DFT results

Task: estimate the transition-state theory on optB88-vdW//r2SCAN+rVV10 result for the reaction Mo(CO)6 → MoC6O6* (in which the surface's O-H bond parts) on hydroxyl-covered (-111) face of monoclinic-phase HfO2 with 2.3 singly coordinated and 2.3 bridging OH species per nm² (in-plane cell area 1.31 nm², pressure of the gas 10 Pa) (remark: r2SCAN+rVV10 missed its lab check on sticking probabilities).
Answer: Arrhenius parameter Ea for the rate constant from the adsorbed state at 250 °C 0.56 eV, log10(k/s⁻¹) from the adsorbed state at 250 °C 6.3, log kb (base 10, backward reaction, s⁻¹) at 250 °C 7.4 and log10(forward TOF / s⁻¹) at 250 °C, without the back reaction 0.3